Within derived from displacements and Berry phases for the dielectric response (r2SCAN), FeO₅SbSr (C2/c) is found to have a lowest polar vibration of 68 cm⁻¹.
CrO₆ScTe (P-31c) was studied in derived from displacements and Berry phases for the dielectric response (r2SCAN), where its lowest polar vibration equals 205 cm⁻¹.